optB86b-vdW gives a neutral N interstitial (N_i) in β-Si3N4 in P63/m (28-atom supercell) a calculated widest band gap in the vicinity of the Fermi level of 3.064 eV and a calculated energy gap between occupied and unoccupied states of 0.665 eV. In the lab, undoped Si3N4 (amorphous) shows a band gap of 5.0 eV (stoichiometric). DFT-r2SCAN predicts that a neutral Si-site vacancy (V_Si) (site 1 of 2) in Si3GeO8 in Cmmm (24-atom supercell) has a calculated widest band gap in the vicinity of the Fermi level of 4.422 eV and a calculated energy gap between occupied and unoccupied states of 0.000 eV. DFT (LDA) gives an In-for-Sn substitution (In_Sn) in ZrSnTe4 in P-3m1 (1 out of 4) an average DOS within approximately ±0.4 eV of the Fermi level of 0.407 states/eV per atom. DFT-PBEsol gives a Li-for-Ag substitution (Li_Ag) in AgCuIn4 in I422 (1 out of 4) a cell length a of 6.718 Å, a c of 5.404 Å, a doped-site bond distance d_avg, averaged over the 10 nearest neighbours of 2.796 Å and a change in average atomic volume of -0.746 %. DFT-PBE gives a (311)-oriented film of Rh (roughly 11 Å in thickness, outermost Rh sites occupied by Pt) an average DOS within approximately ±0.2 eV of the Fermi level of 1.374 states/eV per atom. optB88-vdW predicts that SnGeSb4Se4Te4 in Cm has a formation energy per atom of -0.2 eV/atom. DFT-PBEsol gives GeSiN2O in P21 a cell length a of 5.372 Å, a length of lattice vector b of 4.988 Å, a c of 5.389 Å and a cell angle beta (conventional cell) of 116.7 deg. WC gives neutral Au on the Pd site (Au_Pd) in PdAuAg6 in P4/mmm (32-atom supercell) an average DOS within approximately ±0.4 eV of the Fermi level of 0.249 states/eV per atom. DFT-r2SCAN gives a Ge-for-Si substitution (Ge_Si) in MoSiAs in P4/nmm (1 out of 8) a substitutional energy of 0.5 eV. DFT-PBEsol predicts that a (11-20)-oriented CdSnTe3 surface in R3m (8.8 Å thick layer) has an ionization potential of 4.7 eV. HSE06@PBE gives a (010)-oriented LaLuO3 surface in P21/m (7.5 Å thick layer) (remark: doubtful: the cells may differ in a second way, such as a distortion that only some of them made, so their differences needn't come from the stated change) an electron affinity χ of 1.2 eV. DFT-PBE predicts that Cs2CdF4 in I4/mmm has a formation energy per atom of -2.5 eV/atom. DFT-PBE predicts that a (010)-oriented Ga4PAs2Sb surface in Cm (8.2 Å thick layer) has a mean distance to the closest neighbouring atom of 2.447 Å, a film thickness t from the outermost nuclear positions of 7.101 Å and a minimum interatomic distance of 2.349 Å. MACE-MPA-0 (machine-learned potential) gives MnFe2Co in P2/m an incompressibility of 157 GPa. DFT-PBE predicts that a neutral Si-site vacancy (V_Si) in ZnSiO3 in C2/m (30-atom supercell) (remark: doubtful) has a M_tot per cell of 4 Bohr magnetons. PBE+D3 gives a (11-20)-oriented LiCaAlF6 surface in P312 (10.0 Å thick layer) an electron affinity χ of 2.3 eV. SevenNet-l3i5 (machine-learned potential) gives Ba3Sr3GaBiO2 in P-4m2 an incompressibility of 29 GPa. DFT-PBEsol predicts that Li4Cd2SnGeS8 in Pm has an incompressibility of 40 GPa. PBE+D3(BJ) gives a 2D sheet of BiTeI in P3m1 (3 ML) an energy of cleavage of 0.3 J/m². DFT-PBEsol predicts that CoAgAl2 in P4/mmm (-3% biaxial strain in the (001) plane, indexed on the ordered cell) has a cell length a of 2.764 Å and a c of 7.020 Å. DFT-PBE predicts that a S-for-N substitution (S_N) (next to 1 Al and 5 Sc) in Sc3AlN4 in Cmmm (1 out of 16) (remark: doubtful: it includes the strain energy of another functional's geometry) has a substitutional energy of 1.7 eV. DFT-PBE predicts that the (11-20) surface of ferroelectric LiNbO3 in R3c (5.1 Å film) has an ionization potential of 6.2 eV. DFT-HSE06 predicts that a (11-20)-oriented HgCdSeTe surface in R3m (4.6 Å thick layer) has a calculated min. direct gap of 2.311 eV. revPBE predicts that neutral In on the Sb site (In_Sb) in In2AsSb in P3m1 (biaxially strained by +1% in the (0001) plane, supercell of 36 atoms, pure-element chemical potentials) (remark: doubtful: it includes the strain energy of another functional's geometry) has a ΔEf of 1.3 eV.